Mn-doped In₂O₃ (Ia-3, 9.5×10²⁰ cm⁻³, 3.12% of In sites substituted), dopants: neutral and periodic, site neighbors: 6 O, lattice: undoped r2SCAN, site symmetry: 2, SOC: off / TASK on r2SCAN geometries (remark: not checked against measurements; another form is close in energy, and other methods may prefer it) / band center of the lowest minority-spin Mn d-derived CB state above the valence-band maximum 5.21 eV / lowest minority-spin conduction-band Mn d level, bottom relative to E_VBM 4.89 eV / E_top − E_VBM of the lowest minority-spin Mn d resonance in the conduction band 5.37 eV / occupation of the lowest Mn d level in the conduction band in the minority-spin channel 0.0 % / localisation on the Mn atom of the lowest minority-spin Mn d band in the conduction band 83 %